Simulation summary

r2SCAN+rVV10 predicts that an F atom (bonded to 2 Hf of the surface) of reacted NF3 (split into NO (with O from the slab, with no bond to the surface) and 3 × F (on Hf)) on bare (-111) surface of monoclinic HfO₂ (coverage 0.76 per nm²) (remark: other products may be lower) has a minimum adsorbate–substrate bond length d(F–Hf) of 2.13 Å, a d_max(F–Hf_surf) of 2.16 Å and a height relative to the topmost heavy atom of the surface before adsorption of 0.0 Å.